First-principles data

Within PBE, ScCo4Si (space group P-6m2, no. 187) ((0001) biaxial strain, ε = -2.4%) is found to have a total magnetic moment per atom of 0.67 μ_B/atom.
Within rigid-ion Morse (force field), ZnSc2O4 (space group Fd-3m) (remark: without LO-TO splitting) is found to have a maximum zone-center phonon frequency (no LO-TO splitting) of 742 cm⁻¹.
wurtzite aluminium phosphide ((0001) biaxial strain, ε = -1%) was studied in PBEsol, where its E(ε) − E(0) equals 2.460 meV/atom and its ⟨σ_∥⟩ (tension positive) equals -1.939 GPa.
Within LAK, HfSi3C4 (space group P3m1) (remark: doubtful: it includes the strain energy of another functional's geometry) is found to have an E_f of -0.19 eV per atom.